With r2SCAN, we obtain for Mo solute at the Σ5(210)[001] STGB in bcc W (solute coverage of one atom per 0.90 nm²) (remark: only its sign was checked against measurements) a solute-induced change in the work of separation per solute atom in the Rice-Wang model, solute staying where cleavage leaves it (negative = embrittling) of -0.29 eV and a change in ideal work of separation per area, solute remaining where cleavage leaves it of -0.05 J m-2.
Calculations on molybdenum at the aluminum position in corundum (Al2O3) (charge state +3, free-carrier scattering neglected, defect concentration 1 × 10²⁰ cm⁻³, directionally averaged) with HSE06 (partly with r2SCAN force constants) + T-matrix and Boltzmann transport (remark: the same calculation in r2SCAN missed its lab check on dopants that give free carriers; the defect's scattering is probably a little low; may not be converged in the phonon mesh) yield a k_L (T = 200 K) of 39.1 W/mK, a k_L (T = 400 K) of 19.1 W/mK and a k_L (T = 600 K) of 13.4 W/mK.
With TASK on r2SCAN+rVV10 geometries, we obtain for N-doped 2H-WS2 (P63/mmc) with 1.56% of S sites substituted (5.7×10²⁰ cm⁻³) (layered bulk, neutral dopants in a periodic supercell, undoped r2SCAN+rVV10 lattice parameters, without SOC) (remark: not checked against measurements) a doping shift ΔE_v of the lowest-energy component of the split VB edge of -0.700 eV, a VBM spectral weight (lowest split component) of 12 %, a shift caused by doping in the second lowest of the levels split from the top of the valence band of 0.148 eV and a spectral weight carried by the second-lowest component of the split valence band maximum of 86 %.
Calculations on the etch step (*O)SiF3 + MeOH(g) → *OH + SiF3(OCH3)(g) (MeOH breaking the last Si-O back bond; once the site has reacted with 2 HF) on amorphous SiO2 with 4.1 OH per nm² (at the Si that starts bonded to F at 1.56, F at 1.57, F at 1.57 and O at 1.60 Å, whose 1.60 Å bond breaks, 1.45 nm² cell) with HSE06-D3(BJ)//r2SCAN+rVV10 with a ωB97M-V cluster correction (remark: not checked against measurements; a better way to the gas may need less; one patch of a glass that a learned potential made; one site of one small amorphous model; the surface is metastable, as it has a lower form) yield a desorption energy E_des of the volatile product of 0.66 eV.
With PBEsol, we obtain for a rutile TiO2 supercell (16 formula units) with 1 Sc substituting for Ti and 1 F for O (lowest-energy configuration found, relaxed to zero stress, space group Cm, parent rutile axes with a ≤ b) (remark: not checked against measurements; functionals disagree on how polar it is; undoped rutile TiO2 comes out much too soft; includes local shifts around the defects) a mean polar displacement Δ_Ti along a of 0.006 Å, an average polar shift of Ti in the b direction of 0.006 Å and a mean Ti polar displacement ⟨u_c⟩ of 0.044 Å.
Calculations on the gas-phase dissociative ionization e⁻ + HfHCl2 → HfCl2 + H⁺ + 2 e⁻ with B2GP-PLYP-D3(BJ)//ωB97X-D3(BJ) (remark: not checked against measurements; spin-contaminated) yield a thermodynamic threshold (T = 0 K) of 16.55 eV.
With r2SCAN+rVV10, we obtain for HCl adsorbed on Ge(100)-(2×1), with one SH and one H on each dimer, and every SH on the same side of the row (coverage 0.78 per nm², intact) a net Bader charge of the adsorbate of -0.07 e and a vacuum-level change caused by the adsorbate of 0.16 eV.
With RPBE//r2SCAN+rVV10, we obtain for the reaction GeH3SiH3(g) → GeH2SiH3* + H* (dissociative adsorption) at the two atoms of one dimer (bare Si and bare Si) on clean silicon (001) surface with the 2×1 reconstruction (in-plane supercell area of 2.36 nm²) (remark: r2SCAN+rVV10 missed its lab check on barriers) an E_a (from the adsorbed state) of 0.13 eV, an E(TS) − E(separated reactants) of 0.20 eV, an E_a (reverse) of 1.94 eV and an effective barrier (largest climb from any state to a later one along the reaction path) of 0.20 eV.
Calculations on Ni-doped polar orthorhombic HfO2 (Pca2₁) with Ni on 3.12% of cation sites and charge-compensating vacancies on 1.56% of O sites (unstressed, disorder represented by a single Hf31NiO63 quasirandom cell) with HSE06 (remark: not checked against measurements) yield an isotropic aggregate bulk modulus, (K_V + K_R)/2 of 211 GPa and a G_VRH of 111 GPa.
With DD-r2SCAN + one-dimensional multiphonon theory with HSE06 coupling, we obtain for ruthenium at the aluminum position in AlN (spin magnetic moments of 1 and 0 μB in charge states +2 and +1, respectively) (remark: from an extrapolated curve; other routes probably dominate; such values missed their lab check badly, and real capture can be far faster) a hole capture cross section by direct multiphonon emission at room temperature for the defect in charge state +1 of 2.7e-23 cm².
Calculations on La-doped wurtzite GaN with La on 8.33% of cation sites ((0001) film, +3% biaxial strain, Ga44La4N48 SQS cell, homogeneous polarization switching via the h-BN-like structure) with LDA (remark: not checked against measurements) yield a polarization switching barrier of 384.9 meV per formula unit, an energy of the switched state relative to the initial state, with the dopant sites unchanged of 1.3 meV per formula unit and a c-axis spontaneous polarization, half the polarization change on switching of 116.8 μC/cm².
Calculations on P42/nmc HfO2 with 6.25 cation% Si layered plane by plane into adjacent cation planes normal to the polar phase's c-axis (fully relaxed Hf30Si2O64 supercell) with r2SCAN (remark: not checked against measurements; the tetragonal cell is distorted, and is tetragonal only on average) yield a pseudocubic lattice parameter, shortest axis of 5.031 Å, a median of the three pseudocubic lattice parameters of 5.057 Å and a largest of the three pseudocubic cell lengths of 5.214 Å.
Calculations on Fe on Zr's site in monoclinic ZrO2 in P21/c (in its lowest form at each charge) with HSE06 (remark: the supercell may bias an open shell's anisotropy; not checked against measurements) yield an ε(-1/-2) − E_VBM at ΔV/V = -1.5% (hydrostatic) of 3.563 eV, an ε(-1/-2) − E_VBM at ΔV/V = +1.5% (hydrostatic) of 3.398 eV, a Fermi level above E_V at which the stable charge state changes between -1 and -2, with -2% biaxial strain in the (001) plane of 3.775 eV, a Fermi level above E_V at which the stable charge state changes between -1 and -2, with +2% biaxial strain in the (001) plane of 3.234 eV, a Fermi level above E_V at which the stable charge state changes between -1 and -2, at -1% strain under uniaxial stress along [100] of 3.538 eV and a Fermi level above E_V at which the stable charge state changes between -1 and -2, at +1% strain under uniaxial stress along [100] of 3.407 eV.
Calculations on the gas-phase reaction SiI3OC(CH3)(CHC(CH3)(O)) → CH3CCC(CH3)O + SiI3OH with CCSD(T)//PBE0-D3(BJ) (remark: the same calculation in ωB97M-V missed its lab check on main-group barriers) yield a one-step enthalpy of activation, 298 K of 306.2 kJ mol⁻¹.
Calculations on the reaction NH* + O* → OH* + N* on Co(0001) with r2SCAN+rVV10//rev-vdW-DF2 (remark: the same calculation in rev-vdW-DF2 missed its lab check) yield an activation barrier with respect to the separately adsorbed reactants of 1.50 eV.
With ωB97M-V//r2SCAN+rVV10, we obtain for the reaction Y* + 3 F* + 3 CH4(g) → Y vacancy + Y(CH3)3(g) + 3 HF(g) at a top Y atom (originally bonded to 3 O and 3 F) on Y2O3(111) (bixbyite, Ia-3, fluorinated surface, 3.1 F/nm²) (surface area of 1.94 nm² per cell) (remark: r2SCAN+rVV10 missed its lab check on which materials etch) an overall reaction energy per atom removed of 17.21 eV.
Calculations on the reaction (Cp)* → CHCHCHCHCH* on Ni/Si-terminated NiSi(010) (axes b < a < c) with harmonic transition-state theory on rev-vdW-DF2 (remark: this method missed its lab check on barriers; the barrier may be too low, as DFT didn't follow the whole path) yield a log10 of the forward rate constant in s⁻¹ at 200 °C of 0.5, a log10 of the forward rate constant in s⁻¹ at 300 °C of 2.7 and a log10 of the forward rate constant in s⁻¹ at 400 °C of 4.3.
Calculations on the Y + Y system (two neutral atoms in free space) (zero of energy at infinitely separated atoms, lowest electronic state obtained) with scalar-relativistic Hartree-Fock (remark: not checked against measurements) yield an E_int at R = 2.2 Å of 2.566 eV, an E_int at R = 2.4 Å of 1.235 eV and an E_int at R = 2.6 Å of 0.132 eV.
With HSE06 on r2SCAN+rVV10 geometries, we obtain for Ti-doped polar orthorhombic ZrO2 (Pca2₁) with Ti on 6.25% of cation sites (film orientation (111), biaxial strain -3%, one Zr30Ti2O64 SQS, switching path: uniform, via tetragonal) a computed band-gap energy (at the transition state) of 4.62 eV.
With CCSD(T) with measured sublimation enthalpies and rev-vdW-DF2's formation energy of the solid, we obtain for the reaction Ti(C6H6)2(g) + 3 AlH3(N(CH3)3)(g) → Al3Ti(s) + C6H6(g) + 3 N(CH3)3(g) + 9/4 C2H4(g) + 3/2 CH4(g) a change in enthalpy on reaction, ΔH, at 298 K of -1.93 eV.
Calculations on monoclinic ZrO2, space group P21/c, doped with lanthanum (6.25% of cation sites) and containing 1.56% compensating oxygen vacancies (unstressed, disorder represented by a single Zr30La2O63 quasirandom cell) with HSE06 yield a tr(ε^S)/3 (static, relative) of 20.3, a smallest eigenvalue of the static ε_r tensor at zero strain change of 17.3, an intermediate principal value of the clamped static dielectric tensor of 21.1 and a largest principal static ε_r at constant strain of 22.6.
With r2SCAN + Kubo-Greenwood on PBEsol geometries, we obtain for randomly placed Ti atoms on Si sites in TiSi2 in No. 63 (mean over directions with stationary atoms, defect-to-lattice-site ratio 3.0:100, or 5% of the silicon positions) (remark: not checked against measurements) a residual resistivity ρ_0 of 114 μΩ cm and a specific residual resistivity of the defects ρ_0/c of 38 μΩ cm per % of sites.
With r2SCAN+rVV10, we obtain for one Kr atom in Si4O5N2 (amorphous) (TS geometry, bottleneck site of one supercell, within a ring formed by 8 Si, 4 N and 4 O atoms, centred 1.77 Å from the closest atom of the undistorted network, shortest contact Kr···O = 2.53 Å) (remark: a learned potential made the glass) a highest harmonic frequency of the guest (host atoms fixed) of 220 cm^-1 and a 2nd highest harmonic vibrational wavenumber of the guest in the rigid glass of 170 cm^-1.
With r2SCAN, we obtain for a Zn atom (neighbours O at 1.95, 1.97, 1.98 and 2.10 Å; nearest metal Zn at 2.69 Å; 5.27 Å from the defect) at an O vacancy (charge +1; the missing O was bonded to 4 Zn; nearest metals Zn at 1.8 Å, Zn at 1.9 Å, Zn at 2.4 Å, Zn at 3.0 Å and Zn at 3.1 Å) in amorphous Ga-Zn oxide (Ga:Zn = 1:5) (remark: not checked against measurements; a learned potential made the glass; the isotropic part lacks core polarization; this form is never the stable one in HSE06) an isotropic ⁶⁷Zn hyperfine coupling constant of 10.4 MHz, a smallest-magnitude principal value of the ⁶⁷Zn hyperfine tensor of 9.8 MHz, a principal ⁶⁷Zn HFCC (middle in magnitude) of 10.1 MHz and a ⁶⁷Zn hyperfine principal value (largest in magnitude) of 11.5 MHz.